Computed values

compound	system	theory	remark	result
amorphous In-Ga-Zn-O (In:Ga:Zn = 3:1:1)	O atom (bonded to 3 In; 3.39 Å from the defect) at an O vacancy (charge +2; the missing O was bonded to 3 In; nearest metals In at 2.1 Å, In at 2.2 Å, In at 2.3 Å, In at 3.2 Å and In at 3.3 Å)	HSE06 on r2SCAN geometries	such values missed their lab check; a learned potential made the glass	¹⁷O quadrupole coupling C_Q (eQV_zz/h) 6.01 MHz
amorphous InGaZnO4 of low density (5.53 g/cm³)	O atom (neighbours Ga at 1.86 Å (which has 4 O), Zn at 2.03 Å (4 O), In at 2.14 Å (5 O), In at 2.38 Å (5 O); 2.5 Å from the defect) at interstitial H (charge -1; as H on metal; nearest metals In at 1.8 Å, In at 2.0 Å, In at 3.3 Å, Zn at 3.4 Å and Ga at 3.4 Å)	LAK on r2SCAN geometries	such values missed their lab check; a learned potential made the glass; usually not the lowest form at this charge	¹⁷O quadrupole coupling C_Q (eQV_zz/h) 3.61 MHz; quadrupolar asymmetry 0.32
amorphous In-Ga-Zn-O (In:Ga:Zn = 4:2:3)	O atom (bonded to 1 Ga and 2 Zn; to 1 In, 1 Ga and 1 Zn without the defect; 2.73 Å from the defect) at an O vacancy (charge +2; the missing O was bonded to 2 In, 1 Ga and 1 Zn; nearest metals Zn at 2.0 Å, In at 2.2 Å, Ga at 2.3 Å, In at 2.6 Å and Zn at 3.1 Å)	HSE06 on r2SCAN geometries	such values missed their lab check; a learned potential made the glass	¹⁷O quadrupole coupling C_Q (eQV_zz/h) 4.69 MHz
gallium zinc oxide (amorphous, 1 Ga per 5 Zn)	O atom (bonded to 4 Zn at 1.91 to 2.03 Å), melt-quench model no. 2, without defects	HSE06 on r2SCAN geometries	such values missed their lab check; a learned potential made the glass	¹⁷O quadrupole coupling C_Q (eQV_zz/h) 2.13 MHz
amorphous In-Ga-Zn-O (In:Ga:Zn = 3:2:1)	O atom (bonded to 2 In, 1 Ga and 1 Zn; to 1 In, 1 Ga and 1 Zn without the defect; 3.49 Å from the defect) at interstitial H (charge +1; as a hydroxyl; nearest metals Ga at 2.4 Å, Ga at 2.7 Å, In at 2.8 Å, Ga at 3.1 Å and Ga at 3.4 Å)	r²SCAN	such values missed their lab check; a learned potential made the glass	¹⁷O quadrupole coupling C_Q (eQV_zz/h) -3.18 MHz; quadrupolar asymmetry 0.87
amorphous Ga-Zn oxide (Ga:Zn = 1:1)	O atom (bonded to 2 Ga and 1 Zn; 2.69 Å from the defect) at interstitial H (charge -1; as H on metal; nearest metals Ga at 1.6 Å, Ga at 2.2 Å, Ga at 3.0 Å, Zn at 3.1 Å and Zn at 3.3 Å)	LAK on r2SCAN geometries	such values missed their lab check; a learned potential made the glass; usually not the lowest form at this charge	¹⁷O quadrupole coupling C_Q (eQV_zz/h) 4.68 MHz
amorphous In-Ga-Zn-O (In:Ga:Zn = 1:3:6)	O atom (bonded to 1 Ga and 2 Zn at 1.80 to 1.91 Å), melt-quench model no. 3, without defects	r2SCAN with semicore states	such values missed their lab check; a learned potential made the glass	¹⁷O quadrupole coupling C_Q (eQV_zz/h) 3.83 MHz
indium zinc oxide (amorphous, 1 In per 2 Zn)	O atom (bonded to 1 In and 3 Zn at 1.95 to 2.21 Å), melt-quench model no. 2, without defects	LAK on r2SCAN geometries	such values missed their lab check; a learned potential made the glass	¹⁷O quadrupole coupling C_Q (eQV_zz/h) -2.67 MHz
indium gallium oxide (amorphous, 1 In per 1 Ga)	O atom (bonded to 2 In and 2 Ga; 3.37 Å from the defect) at an O vacancy holding one H (charge +1; as H on metal; the missing O was bonded to 3 In and 1 Ga; nearest metals Ga at 1.9 Å, In at 2.2 Å, In at 2.5 Å, In at 2.8 Å and In at 3.2 Å)	r²SCAN	such values missed their lab check; a learned potential made the glass	¹⁷O quadrupole coupling C_Q (eQV_zz/h) 2.18 MHz; quadrupolar asymmetry 0.30
amorphous In-Ga-Zn-O (In:Ga:Zn = 1:1:4)	O atom (bonded to 1 In and 3 Zn; 3.27 Å from the defect) at interstitial H (charge -1; as a hydroxyl; nearest metals Zn at 2.4 Å, Zn at 2.6 Å, Zn at 2.6 Å, Ga at 2.7 Å and In at 2.7 Å)	HSE06 on r2SCAN geometries	such values missed their lab check; a learned potential made the glass; the structure isn't a minimum in HSE06; it may ionize in a larger cell; metals trap two of the electrons, and in HSE06 such forms are almost never as stable as charge +1	¹⁷O quadrupole coupling C_Q (eQV_zz/h) 3.27 MHz
amorphous Ga-Zn oxide (Ga:Zn = 2:1)	O atom (bonded to 2 Ga and 1 Zn; 2.74 Å from the defect) at an O vacancy holding one H (charge +1; as H on metal; the missing O was bonded to 2 Ga and 1 Zn; nearest metals Ga at 1.8 Å, Zn at 2.0 Å, Ga at 2.5 Å, Zn at 3.1 Å and Ga at 3.3 Å)	LAK on r2SCAN geometries	such values missed their lab check; a learned potential made the glass	¹⁷O quadrupole coupling C_Q (eQV_zz/h) 4.59 MHz
amorphous In-Ga-Zn oxide (In:Ga:Zn = 2:2:1)	O atom (bonded to 1 In, 1 Ga and 1 Zn at 1.81 to 2.10 Å), defect-free, quenched sample 2	r²SCAN	such values missed their lab check; a learned potential made the glass; the sign means little, as η is near 1	¹⁷O quadrupole coupling C_Q (eQV_zz/h) -5.14 MHz; quadrupolar asymmetry 0.96